DFT results

According to r2SCAN+rVV10, SiH2I2/Si(100)-(2×1)-H (one H bonded to each dimer atom) (adsorbed as the whole molecule, 0.85 per square nanometre) has a minimum nonbonded Si(ads)···H(surf) distance of 2.78 Å, a largest change in I-Si bond length on adsorption of 0.010 Å and a largest change in Si-H bond length on adsorption of 0.004 Å.
According to r2SCAN+rVV10, Si2H6 on θ-TaN(0001) with a full NH layer in place of the next N layer (adsorbed as the whole molecule, 1.12 per square nanometre) (remark: an idealized termination) has a minimum nonbonded Si(ads)···H(surf) distance of 2.89 Å, a largest Δr(Si–Si) upon adsorption of 0.015 Å and a largest change in Si-H bond length on adsorption of 0.002 Å.
At the r2SCAN+rVV10 level, SiH2(NHtBu)2 adsorbed on α-cristobalite SiO2(101) with 2.4 OSiMe3 and 2.4 OH per nm² (adsorbed as the whole molecule, 0.61 per square nanometre) (remark: distant slab atoms move, so it may depend on the cell's size; one of several forms of this termination) shows a minimum nonbonded Si(ads)···H(surf) distance of 2.94 Å.
At the r2SCAN+rVV10 level, adsorbed SiH4 on Ge(111):H with every surface Ge site bearing one H (adsorbed as the whole molecule, 0.80 per square nanometre) shows a minimum nonbonded Si(ads)···H(surf) distance of 3.00 Å and a largest change in Si-H bond length on adsorption of 0.002 Å.